Relaxed structures from a DFT study of interstitial O near the interface of amorphous SiO2 on amorphous InGaZnO4 (model 2)

They can include metastable forms and reference structures, such as a clean host or a free molecule. Learned potentials proposed many of the starting structures, and made any amorphous part.

A periodic cell (Ga20In20O151Si35Zn20, charge -2), relaxed in r2SCAN:
246
Lattice="11 0 0 0 11 0 0 0 26.7144" pbc="T T T"
In 0.019 9.022 0.036
In 8.396 5.74 0.137
O 3.521 9.031 0.133
Zn 8.803 1.109 0.424
O 7.319 3.793 0.418
Zn 10.789 3.51 0.603
O 6.69 6.869 0.723
O 6.753 9.441 0.921
O 9.784 10.511 0.924
Zn 6.066 0.309 1.052
Ga 2.606 10.523 1.109
Zn 2.657 7.55 1.247
O 9.741 7.745 1.223
O 3.946 6.236 1.709
O 4.295 0.047 1.775
Zn 2.408 2.558 1.761
O 1.474 9.187 1.812
O 7.561 1.109 2.024
O 9.793 2.532 1.991
O 1.119 4.125 2.007
O 9.043 5.282 2.101
O 1.656 0.853 2.158
In 8.506 9.195 2.19
Zn 10.618 0.653 2.416
Zn 10.681 6.572 2.396
In 7.822 3.303 2.539
In 5.7 6.703 2.61
O 3.58 3.321 3.01
O 1.481 6.852 2.955
In 2.812 5.226 3.209
O 7.46 7.661 3.439
Ga 4.608 10.301 3.463
O 6.719 5.112 3.635
Ga 1.675 8.605 3.638
O 9.2 10.601 3.553
In 10.97 3.525 3.659
O 3.58 8.771 3.706
Ga 8.458 5.939 3.83
O 6.4 10.243 3.816
Ga 7.573 0.726 3.937
O 6.646 2.379 4.002
Zn 4.787 2.406 4.179
Zn 1.937 0.822 4.256
O 0.217 1.633 4.358
O 9.141 4.102 4.424
O 4.408 6.26 4.441
O 10.026 6.757 4.399
O 3.848 0.621 4.521
O 1.002 10.012 4.652
O 1.494 4.624 5.09
Zn 6.875 8.724 5.094
Zn 10.118 0.08 5.2
Ga 5.725 5.129 5.319
O 8.57 1.247 5.53
Ga 3.718 7.711 5.478
O 1.788 7.756 5.557
O 4.498 3.717 5.704
O 5.011 9.015 5.993
In 0.237 6.286 6.05
O 6.632 6.736 6.148
O 8.276 9.529 6.148
Ga 2.701 3.635 6.183
In 8.945 3.161 6.319
O 2.397 1.794 6.403
O 7.016 4.237 6.447
O 6.018 0.994 6.545
Ga 1.091 9.444 6.477
In 4.215 0.091 6.573
O 10.982 10.932 6.973
Zn 7.73 0.313 7.131
O 9.536 5.311 7.114
O 3.941 6.697 7.09
Zn 6.095 2.732 7.318
Ga 7.719 5.784 7.331
O 2.668 9.836 7.319
Ga 0.848 1.478 7.42
O 10.807 2.982 7.374
Zn 5.56 7.761 7.494
O 10.855 8.305 7.466
Ga 9.045 8.82 7.598
O 2.723 4.098 7.967
O 8.045 2.252 8.1
O 1.033 6.098 8.191
Ga 2.934 5.931 8.388
O 8.195 7.389 8.395
Zn 10.886 4.524 8.533
O 4.272 0.61 8.712
O 8.357 10.118 8.794
Zn 3.265 2.46 8.894
O 1.548 1.442 9.133
O 5.362 3.07 9.073
O 7.159 5.243 9.105
O 5.397 8.702 9.102
Ga 0.629 7.789 9.226
In 3.518 9.673 9.221
O 2.533 7.731 9.611
Ga 8.567 2.709 9.765
Ga 8.684 6.175 9.835
O 4.112 5.735 9.863
Ga 5.617 4.656 9.951
Zn 9.844 10.586 9.96
O 9.479 4.387 10.137
O 0.478 9.553 10.057
O 9.874 1.505 10.285
O 10.312 7.054 10.283
In 7.065 8.993 10.254
In 5.244 1.334 10.443
Ga 0.618 2.002 10.575
O 3.626 2.586 10.895
O 1.01 3.782 10.968
O 7.324 2.2 11.096
O 3.473 10.542 11.127
Ga 3.642 7.074 11.164
O 7.851 7.149 11.196
O 6.111 10.63 11.337
O 8.753 9.758 11.522
Ga 2.726 3.887 11.702
O 5.854 4.752 11.799
In 1.538 10.1 11.761
Zn 10.548 4.71 11.898
O 5.235 7.838 11.934
O 0.872 1.078 12.143
In 9.639 7.963 12.246
O 2.928 5.671 12.274
O 2.65 8.246 12.341
In 7.71 0.458 12.357
Zn 6.89 3.395 12.68
In 6.664 6.435 12.775
In 4.382 9.629 12.795
O 10.713 6.301 12.909
Zn 1.414 7.019 13.188
O 0.256 9.078 13.335
O 6.197 1.81 13.491
O 2.636 3.397 13.491
O 8.063 4.746 13.537
O 10.331 3.469 13.638
O 2.416 10.495 13.841
O 8.966 0.747 13.876
In 0.953 2.115 13.901
O 8.136 7.605 13.854
In 3.477 5.097 14.265
O 5.541 10.456 14.262
O 5.292 6.216 14.456
Si 1.108 9.859 14.506
Si 9.16 4.112 14.579
Si 5.61 0.984 14.762
O 0.149 0.071 15.045
O 2.155 6.488 15.109
Si 9.509 0.007 15.166
O 4.168 1.571 15.249
O 8.269 3.06 15.447
Si 8.151 8.131 15.377
O 8.931 9.528 15.379
O 4.012 8.234 15.628
Si 5.293 7.246 15.737
O 1.625 2.461 15.765
O 9.836 5.029 15.764
O 1.409 8.906 15.775
O 6.593 8.158 15.853
O 6.592 1.153 16.064
Si 3.16 2.435 16.141
Si 2.504 7.764 16.056
O 3.857 4.016 16.174
O 9.185 0.825 16.517
Si 7.968 1.881 16.5
O 8.877 7.265 16.519
O 5.088 6.244 16.997
Si 9.377 5.849 17.083
Si 4.624 4.768 17.446
O 2.54 7.518 17.641
O 3.183 1.989 17.686
O 5.878 3.897 17.888
O 8.187 5.099 17.887
O 7.952 2.45 18.013
O 10.529 6.146 18.184
O 0.765 0.812 18.415
Si 7.372 3.859 18.518
O 3.599 4.878 18.664
Si 2.034 1.802 18.799
Si 2.541 7.956 19.195
O 9.886 9.792 19.248
O 1.412 3.212 19.287
O 2.969 9.492 19.434
Si 10.863 0.078 19.563
Si 10.841 6.563 19.727
O 1.083 7.591 19.758
O 2.907 1.107 19.98
O 3.586 7.088 20.047
O 7.366 3.907 20.125
Si 3.794 5.503 20.155
O 9.924 1.161 20.337
O 9.665 7.441 20.435
O 0.168 5.184 20.535
Si 2.564 10.63 20.532
O 5.299 5.371 20.648
Si 9.289 9.015 20.596
O 0.966 10.546 20.638
Si 1.289 4.01 20.695
O 7.697 9.092 20.941
O 2.697 4.746 21.061
Si 6.443 4.475 21.338
Si 9.395 0.62 21.786
O 1.008 2.879 21.81
O 9.828 10.008 21.816
O 7.774 0.571 21.87
O 3.205 10.472 21.972
O 5.652 3.271 22.063
Si 7.249 10.045 22.218
O 7.29 5.403 22.313
O 5.66 9.906 22.306
O 10.04 1.548 22.927
Si 4.41 10.632 23.023
Si 0.465 2.28 23.212
O 4.859 1.142 23.339
O 8.726 7.412 23.334
O 9.607 5.013 23.412
Si 5.199 2.706 23.5
Si 8.229 5.875 23.549
O 7.874 9.764 23.685
O 1.361 1.224 24.059
O 3.819 3.366 24.093
O 0.463 3.508 24.235
O 0.928 6.033 24.256
Si 8.854 8.658 24.379
O 3.913 9.936 24.373
O 6.393 3.089 24.52
Si 10.769 4.923 24.512
O 3.2 7.386 24.748
O 10.327 9.085 24.792
O 7.563 5.661 24.965
Si 2.055 6.406 25.362
O 5.575 8.285 25.429
Si 4.006 8.666 25.365
Si 1.19 1.281 25.701
Si 3.439 3.543 25.663
O 8.135 8.223 25.781
O 2.756 4.994 25.868
Si 6.38 2.89 26.149
O 10.252 4.929 26.06
O 10.775 1.831 26.242
O 6.853 1.344 26.298
O 2.377 2.394 26.252
O 1.572 10.821 26.272
O 4.788 3.224 26.53
O 1.318 7.175 26.571
Si 6.716 8.235 26.552

A periodic cell (Ga20In20O151Si35Zn20), relaxed in r2SCAN:
246
Lattice="11 0 0 0 11 0 0 0 26.7144" pbc="T T T"
In 8.412 5.845 0.054
In 0.012 9.059 0.091
Zn 9.052 1.175 0.201
O 3.523 9.043 0.161
O 7.33 3.965 0.407
Zn 10.786 3.547 0.568
O 6.709 6.952 0.745
O 6.821 9.545 0.934
O 9.759 10.575 1.029
Zn 6.027 0.326 1.126
Ga 2.593 10.514 1.125
Zn 2.664 7.551 1.238
O 9.733 7.837 1.31
Zn 2.403 2.53 1.708
O 3.941 6.209 1.683
O 4.276 0.012 1.823
O 9.644 2.449 1.788
O 1.459 9.177 1.826
O 1.075 4.069 2.006
O 9.075 5.351 2.072
O 1.673 0.842 2.187
In 8.476 9.233 2.297
Zn 10.598 0.728 2.432
O 6.682 1.798 2.398
Zn 10.684 6.588 2.384
In 7.948 3.475 2.462
In 5.71 6.606 2.573
O 1.475 6.822 2.945
O 3.568 3.305 2.969
In 2.811 5.21 3.171
O 7.451 7.573 3.458
Ga 4.568 10.205 3.47
O 6.734 4.986 3.603
Ga 1.638 8.57 3.644
O 8.926 10.773 3.613
In 0.033 3.575 3.731
O 3.538 8.695 3.722
Ga 8.47 5.939 3.836
O 6.354 10.085 3.82
O 6.51 1.915 3.876
O 0.151 1.614 4.233
Zn 4.621 2.318 4.178
Zn 1.91 0.798 4.298
O 9.119 4.019 4.367
O 4.423 6.189 4.413
O 10.039 6.703 4.431
O 3.837 0.513 4.57
O 0.925 9.982 4.637
Ga 7.396 0.409 4.685
O 1.494 4.615 5.077
Zn 6.837 8.53 5.136
Zn 10.145 0.09 5.15
Ga 5.709 5.06 5.309
Ga 3.696 7.636 5.463
O 1.775 7.737 5.557
O 4.506 3.615 5.684
O 8.679 1.255 5.783
O 5.004 8.915 6.006
In 0.221 6.296 6.118
O 6.606 6.648 6.124
O 8.208 9.523 6.096
Ga 2.684 3.613 6.177
O 2.303 1.792 6.271
O 6.202 0.856 6.356
In 9.026 3.209 6.399
O 7.024 4.153 6.39
Ga 1.081 9.431 6.479
In 4.337 10.943 6.567
O 3.938 6.598 7.045
O 10.984 10.921 6.952
O 9.525 5.26 7.103
Zn 6.13 2.647 7.294
Ga 7.709 5.729 7.316
O 2.672 9.829 7.3
Zn 7.896 0.408 7.448
Ga 0.866 1.446 7.432
O 10.856 2.977 7.446
O 10.827 8.285 7.435
Zn 5.527 7.659 7.531
Ga 9.004 8.802 7.553
O 2.716 4.078 7.948
O 8.018 2.292 8.175
O 1.024 6.078 8.192
O 8.17 7.353 8.327
Ga 2.926 5.92 8.392
O 4.385 0.579 8.616
Zn 10.992 4.466 8.679
O 8.372 10.068 8.812
Zn 3.31 2.459 8.872
O 5.359 3.032 9.014
O 1.639 1.387 9.106
O 7.159 5.206 9.068
O 5.388 8.703 9.067
Ga 0.623 7.791 9.224
In 3.503 9.675 9.213
O 2.538 7.705 9.567
Ga 8.584 2.698 9.849
O 4.14 5.726 9.826
Ga 8.678 6.158 9.807
Ga 5.623 4.613 9.927
O 0.491 9.548 10.041
Zn 9.823 10.542 10.046
O 9.931 1.482 10.192
O 9.472 4.378 10.163
O 10.285 7.062 10.238
In 6.998 8.928 10.322
In 5.24 1.314 10.45
Ga 0.668 1.966 10.53
O 1.017 3.787 10.84
O 3.651 2.603 10.859
O 7.328 2.142 11.12
Ga 3.673 7.056 11.144
O 3.477 10.567 11.09
O 7.847 7.104 11.174
O 6.08 10.606 11.329
O 8.708 9.722 11.541
Ga 2.715 3.89 11.665
O 5.88 4.717 11.758
In 1.547 10.094 11.753
Zn 10.56 4.662 11.914
O 5.277 7.846 11.88
O 0.891 1.079 12.113
O 2.956 5.661 12.245
In 9.638 7.928 12.245
O 2.685 8.243 12.293
In 7.623 0.39 12.449
Zn 6.903 3.374 12.688
In 6.67 6.393 12.772
In 4.372 9.618 12.792
O 10.757 6.287 12.854
Zn 1.444 7.023 13.181
O 0.281 9.051 13.306
O 2.585 3.391 13.438
O 6.165 1.817 13.495
O 8.07 4.729 13.522
O 10.334 3.461 13.612
O 8.993 0.745 13.844
O 8.147 7.568 13.827
O 2.428 10.47 13.812
In 0.936 2.088 13.899
O 5.593 10.457 14.212
In 3.454 5.057 14.266
O 5.271 6.194 14.411
Si 1.119 9.838 14.491
Si 9.165 4.098 14.573
Si 5.601 0.976 14.771
O 0.157 0.056 15.01
O 2.156 6.481 15.083
Si 9.514 10.992 15.142
O 4.145 1.52 15.246
Si 8.156 8.109 15.35
O 8.926 9.514 15.313
O 8.283 3.032 15.425
O 4.016 8.219 15.591
O 1.626 2.455 15.746
O 9.842 5.021 15.746
Si 5.29 7.218 15.703
O 6.593 8.127 15.805
O 1.417 8.892 15.759
Si 2.513 7.75 16.046
O 6.593 1.147 16.058
Si 3.153 2.402 16.147
O 3.863 3.977 16.159
O 9.184 0.796 16.495
Si 7.978 1.865 16.495
O 8.891 7.261 16.494
O 5.083 6.213 16.955
Si 9.383 5.845 17.07
Si 4.633 4.739 17.432
O 2.558 7.506 17.625
O 3.169 1.954 17.686
O 5.892 3.875 17.869
O 8.186 5.094 17.858
O 7.976 2.443 18.001
O 10.527 6.147 18.174
O 0.75 0.792 18.423
Si 7.386 3.851 18.503
O 3.616 4.851 18.653
Si 2.021 1.78 18.804
Si 2.558 7.936 19.186
O 1.406 3.198 19.273
O 9.865 9.785 19.275
O 2.981 9.473 19.432
Si 10.858 0.059 19.579
Si 10.845 6.556 19.72
O 1.097 7.569 19.744
O 2.893 1.091 19.987
O 3.608 7.063 20.027
O 7.386 3.909 20.11
Si 3.8 5.476 20.148
O 9.937 1.148 20.371
O 9.677 7.43 20.449
O 0.159 5.172 20.522
Si 2.564 10.606 20.528
Si 9.291 8.999 20.625
O 0.967 10.51 20.64
Si 1.282 4.004 20.674
O 5.289 5.315 20.675
O 2.688 4.734 21.047
O 7.702 9.068 20.992
Si 6.494 4.489 21.337
Si 9.409 0.602 21.815
O 1 2.879 21.799
O 7.786 0.56 21.912
O 9.833 9.989 21.852
O 3.21 10.455 21.97
O 5.805 3.281 22.156
O 7.355 5.484 22.243
Si 7.253 10.037 22.25
O 5.665 9.889 22.352
O 10.064 1.521 22.965
Si 4.402 10.627 23.026
Si 0.483 2.28 23.2
O 4.858 1.138 23.34
O 9.643 5.033 23.39
O 8.825 7.445 23.366
Si 5.287 2.673 23.543
Si 8.274 5.914 23.502
O 7.864 9.77 23.736
O 1.423 1.24 24.038
O 3.938 3.394 24.142
O 0.477 3.504 24.237
O 0.979 6.027 24.264
Si 8.883 8.694 24.403
O 3.882 9.954 24.39
Si 10.801 4.933 24.488
O 6.478 2.909 24.622
O 3.251 7.374 24.808
O 7.561 5.682 24.899
O 10.324 9.19 24.866
Si 2.087 6.397 25.388
Si 4.015 8.694 25.385
O 5.604 8.394 25.466
Si 1.256 1.281 25.666
Si 3.507 3.547 25.693
O 8.17 8.209 25.811
O 2.787 4.979 25.907
O 10.256 4.958 26.038
O 10.833 1.845 26.195
Si 6.445 2.926 26.249
O 2.431 2.382 26.257
O 1.573 10.827 26.287
O 7.068 1.443 26.642
O 4.838 3.193 26.595
O 1.315 7.162 26.586
Si 6.746 8.319 26.576

A periodic cell (Ga20In20O151Si35Zn20), relaxed in r2SCAN:
246
Lattice="11 0 0 0 11 0 0 0 26.7144" pbc="T T T"
O 7.021 1.456 0.077
In 8.408 5.882 0.082
In 0.004 9.018 0.053
O 3.465 9.017 0.141
Zn 9.009 1.102 0.179
Zn 10.661 3.496 0.548
O 7.248 3.989 0.51
O 6.702 6.988 0.752
O 6.808 9.571 0.951
O 9.742 10.513 0.998
Ga 2.53 10.499 1.113
Zn 5.971 0.336 1.231
Zn 2.67 7.534 1.24
O 9.725 7.745 1.232
O 9.531 2.361 1.725
Zn 2.195 2.583 1.658
O 3.958 6.185 1.698
O 1.42 9.157 1.825
O 4.2 10.945 1.814
O 0.905 4.14 1.954
O 1.598 0.838 2.144
O 9.068 5.345 2.084
Zn 10.741 6.494 2.282
In 8.511 9.18 2.262
Zn 10.544 0.709 2.434
In 7.975 3.494 2.502
In 5.731 6.619 2.58
O 5.92 1.834 2.724
O 1.487 6.824 2.939
O 3.182 3.252 3.128
In 2.834 5.259 3.224
O 7.473 7.597 3.456
Ga 4.562 10.207 3.475
O 6.765 5.018 3.619
Ga 1.631 8.575 3.646
O 9.012 10.687 3.611
O 7.073 1.995 3.654
O 3.543 8.686 3.716
In 0.117 3.623 3.805
Ga 8.519 5.97 3.85
O 6.368 10.146 3.791
Zn 4.567 2.321 4.039
Zn 1.918 0.835 4.247
O 0.155 1.645 4.222
O 9.191 4.078 4.404
O 4.45 6.204 4.424
O 10.078 6.755 4.424
Ga 7.478 0.407 4.644
O 3.833 0.52 4.557
O 0.962 10.007 4.641
O 1.518 4.676 5.129
Zn 6.861 8.563 5.121
Zn 10.204 0.096 5.155
Ga 5.754 5.068 5.303
Ga 3.716 7.666 5.463
O 4.561 3.59 5.574
O 1.793 7.757 5.554
O 8.729 1.258 5.767
O 5.037 8.945 5.977
Ga 2.749 3.618 6.14
In 0.232 6.328 6.127
O 6.64 6.667 6.12
O 8.215 9.547 6.11
O 6.232 0.885 6.288
O 2.33 1.813 6.262
In 9.053 3.22 6.398
O 7.051 4.17 6.399
Ga 1.119 9.451 6.482
In 4.362 10.982 6.545
O 3.968 6.639 7.043
O 0.025 10.938 6.965
O 9.55 5.281 7.129
Zn 6.164 2.644 7.273
Ga 7.731 5.748 7.324
O 2.717 9.839 7.289
Zn 7.912 0.408 7.417
Ga 0.901 1.472 7.428
O 10.882 2.996 7.446
O 10.854 8.301 7.436
Zn 5.565 7.691 7.513
Ga 9.029 8.819 7.557
O 2.81 4.099 7.903
O 8.046 2.29 8.163
O 1.058 6.087 8.2
O 8.19 7.375 8.335
Ga 2.959 5.934 8.379
O 4.426 0.597 8.598
Zn 10.984 4.498 8.67
O 8.397 10.089 8.809
Zn 3.347 2.486 8.862
O 5.4 3.044 8.997
O 1.678 1.418 9.102
O 7.18 5.226 9.072
O 5.423 8.723 9.055
Ga 0.652 7.802 9.229
In 3.54 9.693 9.202
O 2.568 7.728 9.567
Ga 8.607 2.704 9.84
O 4.158 5.735 9.824
Ga 8.7 6.171 9.813
Ga 5.642 4.623 9.922
O 0.511 9.561 10.039
Zn 9.847 10.559 10.044
O 9.961 1.497 10.183
O 9.49 4.387 10.165
O 10.31 7.071 10.239
In 7.028 8.941 10.314
In 5.274 1.33 10.437
Ga 0.696 1.985 10.524
O 3.695 2.637 10.847
O 1.043 3.802 10.846
O 7.353 2.15 11.115
Ga 3.692 7.07 11.14
O 3.498 10.586 11.079
O 7.871 7.118 11.18
O 6.1 10.618 11.32
O 8.731 9.735 11.539
Ga 2.743 3.906 11.664
In 1.569 10.107 11.749
O 5.904 4.731 11.753
Zn 10.583 4.673 11.917
O 5.297 7.859 11.872
O 0.915 1.094 12.106
O 2.977 5.678 12.246
In 9.658 7.941 12.251
O 2.706 8.26 12.293
In 7.637 0.396 12.451
Zn 6.923 3.386 12.682
In 6.686 6.406 12.773
In 4.395 9.634 12.778
O 10.778 6.299 12.856
Zn 1.464 7.04 13.181
O 0.301 9.064 13.304
O 2.61 3.403 13.435
O 6.186 1.831 13.493
O 8.082 4.737 13.533
O 10.347 3.469 13.614
O 8.162 7.581 13.831
O 2.444 10.486 13.81
O 8.998 0.741 13.856
In 0.956 2.101 13.893
O 5.614 10.469 14.201
In 3.47 5.072 14.268
O 5.283 6.215 14.412
Si 1.136 9.852 14.49
Si 9.179 4.103 14.579
Si 5.619 0.987 14.766
O 0.173 0.069 15.01
O 2.171 6.494 15.087
O 4.16 1.528 15.239
Si 9.53 10.994 15.152
O 8.959 9.508 15.333
O 8.302 3.036 15.437
Si 8.166 8.114 15.358
O 4.026 8.233 15.606
O 1.643 2.475 15.738
Si 5.301 7.235 15.707
O 9.855 5.025 15.753
O 6.601 8.15 15.802
O 1.431 8.906 15.759
O 6.604 1.154 16.057
Si 3.17 2.414 16.139
Si 2.522 7.762 16.054
O 3.89 3.984 16.155
O 9.195 0.797 16.505
Si 7.989 1.868 16.503
O 8.871 7.248 16.506
O 5.098 6.224 16.957
Si 9.397 5.844 17.081
Si 4.651 4.748 17.433
O 2.559 7.517 17.635
O 3.177 1.962 17.676
O 5.914 3.894 17.879
O 8.229 5.08 17.901
O 7.978 2.436 18.013
O 10.555 6.173 18.162
O 0.754 0.789 18.4
Si 7.401 3.846 18.528
O 3.623 4.846 18.646
Si 2.019 1.782 18.784
Si 2.573 7.929 19.201
O 1.393 3.196 19.256
O 9.867 9.783 19.252
O 2.994 9.466 19.455
Si 10.858 0.059 19.557
Si 10.851 6.559 19.717
O 1.12 7.552 19.773
O 2.89 1.096 19.969
O 3.636 7.051 20.023
O 7.379 3.887 20.137
Si 3.793 5.459 20.147
O 9.931 1.149 20.34
O 9.68 7.436 20.437
O 0.13 5.162 20.509
Si 2.561 10.618 20.524
Si 9.285 9.002 20.601
O 0.964 10.515 20.624
Si 1.258 3.998 20.658
O 5.261 5.25 20.707
O 2.658 4.737 21.032
O 7.693 9.066 20.963
Si 6.485 4.455 21.371
Si 9.389 0.606 21.78
O 0.982 2.874 21.785
O 9.82 9.996 21.826
O 7.765 0.561 21.863
O 3.201 10.503 21.972
O 5.84 3.246 22.225
Si 7.237 10.039 22.216
O 7.317 5.479 22.27
O 5.649 9.881 22.327
O 10.032 1.525 22.936
Si 4.398 10.616 23.029
Si 0.454 2.274 23.181
O 4.89 1.104 23.406
O 9.614 5.042 23.387
O 8.77 7.449 23.364
Si 8.242 5.915 23.522
Si 5.304 2.643 23.608
O 7.854 9.793 23.705
O 1.39 1.229 24.015
O 3.939 3.36 24.177
O 0.44 3.492 24.225
O 0.953 6.008 24.273
Si 8.854 8.707 24.385
O 3.846 9.912 24.363
Si 10.767 4.92 24.486
O 6.463 2.883 24.725
O 3.237 7.333 24.806
O 10.309 9.172 24.832
O 7.552 5.681 24.933
Si 2.067 6.367 25.392
Si 3.982 8.669 25.376
O 5.575 8.401 25.477
Si 1.206 1.252 25.641
Si 3.471 3.517 25.715
O 8.136 8.262 25.8
O 2.759 4.951 25.919
O 10.212 4.939 26.031
O 10.776 1.804 26.159
O 2.37 2.364 26.252
O 1.535 10.798 26.256
Si 6.393 2.921 26.352
O 1.304 7.13 26.598
Si 6.723 8.357 26.581
O 4.774 3.168 26.66

A periodic cell (Ga20In20O151Si35Zn20), relaxed in r2SCAN:
246
Lattice="11 0 0 0 11 0 0 0 26.7144" pbc="T T T"
In 8.392 5.839 0.096
In 0.011 9.032 0.069
Zn 9.036 1.15 0.241
O 7.033 1.481 0.188
O 3.507 9.037 0.175
O 7.221 3.995 0.543
Zn 10.722 3.53 0.589
O 6.699 6.981 0.744
O 6.836 9.57 0.925
O 9.763 10.54 1.013
Ga 2.572 10.514 1.118
Zn 2.656 7.539 1.259
O 9.723 7.782 1.267
Zn 6.079 0.33 1.381
Zn 2.348 2.546 1.72
O 3.931 6.18 1.688
O 4.252 0.035 1.835
O 9.561 2.436 1.819
O 1.427 9.174 1.818
O 1.03 4.069 2.001
O 9.066 5.316 2.088
O 1.638 0.841 2.159
Zn 10.692 6.542 2.35
In 8.492 9.193 2.271
Zn 10.577 0.7 2.437
In 7.849 3.411 2.562
In 5.699 6.638 2.56
O 1.47 6.809 2.94
O 3.514 3.286 3.015
O 6.592 1.809 3.171
In 2.821 5.215 3.215
O 7.447 7.602 3.453
Ga 4.519 10.154 3.467
O 6.708 5.032 3.631
Ga 1.573 8.569 3.637
O 8.896 10.78 3.551
In 10.96 3.573 3.704
O 3.476 8.675 3.676
O 6.331 10.126 3.702
Zn 4.781 2.176 3.85
Ga 8.473 5.966 3.821
O 0.124 1.618 4.213
Zn 1.88 0.822 4.274
O 9.08 4.07 4.389
O 4.438 6.289 4.399
O 10.035 6.75 4.405
O 3.79 0.498 4.495
Ga 7.338 0.595 4.466
O 0.871 9.996 4.621
Zn 10.061 0.076 5.135
O 1.384 4.654 5.072
Zn 6.881 8.677 5.109
Ga 5.754 5.249 5.337
Ga 3.674 7.707 5.444
O 1.754 7.768 5.55
O 8.644 1.391 5.617
O 4.268 4.036 5.685
O 4.884 2.694 5.779
O 4.989 8.996 5.928
In 0.18 6.343 6.12
O 6.652 6.788 6.143
O 8.356 9.526 6.066
O 6.293 0.705 6.193
O 2.228 1.81 6.248
Ga 2.448 3.634 6.223
In 9.026 3.283 6.413
O 6.985 4.271 6.42
In 4.324 0.078 6.495
Ga 1.067 9.471 6.462
O 10.922 10.941 6.942
O 3.947 6.673 7.029
O 9.512 5.32 7.102
Zn 7.937 0.366 7.275
Zn 6.199 2.633 7.301
Ga 7.712 5.812 7.343
O 2.667 9.911 7.25
Ga 0.818 1.444 7.439
O 10.88 3.032 7.441
Zn 5.52 7.78 7.479
O 10.859 8.306 7.451
Ga 9.044 8.819 7.575
O 2.664 4.094 7.983
O 8.041 2.271 8.12
O 1.045 6.106 8.186
Ga 2.95 5.959 8.369
O 8.191 7.404 8.388
O 4.42 0.636 8.559
Zn 3.34 2.47 8.842
Zn 0.119 4.458 8.756
O 8.379 10.116 8.778
O 5.4 3.057 9.025
O 5.396 8.756 9.049
O 1.653 1.393 9.083
O 7.196 5.229 9.085
Ga 0.651 7.809 9.225
In 3.513 9.732 9.154
O 2.57 7.745 9.544
Ga 8.601 2.703 9.807
O 4.161 5.746 9.802
Ga 8.723 6.159 9.825
Ga 5.651 4.643 9.925
O 0.503 9.57 10.027
Zn 9.831 10.563 10.017
O 9.96 1.501 10.141
O 9.496 4.376 10.162
O 10.33 7.063 10.252
In 7.033 8.935 10.28
In 5.266 1.34 10.429
Ga 0.695 1.976 10.515
O 3.644 2.603 10.836
O 1.031 3.812 10.799
O 3.488 10.595 11.046
O 7.359 2.153 11.098
Ga 3.695 7.086 11.116
O 7.879 7.113 11.183
O 6.094 10.62 11.299
O 8.726 9.732 11.516
Ga 2.738 3.918 11.634
In 1.565 10.111 11.734
O 5.889 4.733 11.76
Zn 10.57 4.667 11.922
O 5.302 7.862 11.851
O 0.894 1.095 12.098
O 2.976 5.686 12.219
In 9.656 7.94 12.249
O 2.708 8.268 12.274
In 7.635 0.394 12.427
Zn 6.93 3.387 12.668
In 4.402 9.645 12.739
In 6.684 6.411 12.769
O 10.779 6.294 12.859
Zn 1.466 7.044 13.162
O 0.3 9.063 13.292
O 2.587 3.42 13.407
O 6.183 1.831 13.473
O 8.085 4.736 13.526
O 10.343 3.461 13.61
O 8.984 0.725 13.847
O 8.163 7.58 13.831
O 2.437 10.496 13.789
In 0.957 2.097 13.887
In 3.466 5.075 14.248
O 5.602 10.471 14.183
O 5.277 6.221 14.406
Si 1.135 9.855 14.476
Si 9.177 4.1 14.576
Si 5.615 0.988 14.748
O 0.168 0.071 14.996
O 2.173 6.5 15.071
Si 9.525 10.987 15.144
O 4.16 1.538 15.226
O 8.969 9.497 15.338
O 8.297 3.034 15.431
Si 8.167 8.109 15.359
O 4.026 8.239 15.609
O 1.646 2.481 15.727
Si 5.298 7.239 15.704
O 1.434 8.913 15.746
O 9.855 5.019 15.752
O 6.6 8.152 15.798
O 6.601 1.149 16.04
Si 2.521 7.765 16.045
Si 3.171 2.417 16.134
O 3.886 3.989 16.148
O 9.192 0.795 16.494
Si 7.984 1.863 16.493
O 8.863 7.236 16.508
O 5.096 6.225 16.953
Si 9.399 5.836 17.082
Si 4.653 4.748 17.426
O 2.547 7.512 17.626
O 3.175 1.959 17.67
O 5.918 3.893 17.863
O 8.238 5.066 17.907
O 7.97 2.423 18.006
O 10.556 6.171 18.162
O 0.757 0.784 18.407
Si 7.4 3.835 18.524
O 3.634 4.833 18.649
Si 2.027 1.774 18.788
Si 2.578 7.918 19.194
O 1.402 3.185 19.267
O 9.871 9.78 19.261
O 2.995 9.455 19.45
Si 10.864 0.056 19.565
Si 10.855 6.55 19.719
O 1.131 7.533 19.778
O 2.903 1.082 19.965
O 3.652 7.043 20.006
O 7.37 3.874 20.134
Si 3.8 5.451 20.149
O 9.938 1.145 20.353
O 9.689 7.432 20.441
O 0.127 5.149 20.509
Si 2.57 10.605 20.524
Si 9.293 8.997 20.61
O 0.972 10.51 20.628
Si 1.26 3.993 20.666
O 5.259 5.236 20.73
O 2.656 4.742 21.033
O 7.702 9.059 20.977
Si 6.497 4.45 21.379
Si 9.397 0.601 21.793
O 0.99 2.874 21.801
O 9.831 9.991 21.835
O 7.773 0.552 21.881
O 3.212 10.483 21.971
Si 7.247 10.029 22.233
O 5.879 3.247 22.259
O 7.345 5.479 22.258
O 5.659 9.873 22.349
O 10.037 1.526 22.947
Si 4.401 10.611 23.036
Si 0.459 2.274 23.197
O 4.88 1.107 23.393
O 9.629 5.026 23.401
O 8.795 7.433 23.373
Si 8.259 5.901 23.525
Si 5.319 2.632 23.627
O 7.869 9.776 23.717
O 1.382 1.227 24.042
O 3.966 3.37 24.195
O 0.455 3.49 24.245
O 0.961 6.013 24.285
Si 8.874 8.691 24.393
O 3.849 9.924 24.38
Si 10.781 4.919 24.505
O 6.474 2.821 24.762
O 3.242 7.353 24.831
O 10.323 9.171 24.846
O 7.559 5.652 24.93
Si 2.073 6.38 25.404
Si 3.998 8.684 25.396
O 5.59 8.405 25.468
Si 1.217 1.268 25.67
Si 3.477 3.526 25.728
O 8.155 8.226 25.8
O 2.765 4.961 25.922
O 10.226 4.938 26.051
O 10.795 1.831 26.213
O 2.387 2.37 26.262
O 1.551 10.812 26.276
Si 6.386 2.914 26.384
O 1.306 7.147 26.603
Si 6.74 8.348 26.57
O 4.773 3.171 26.681
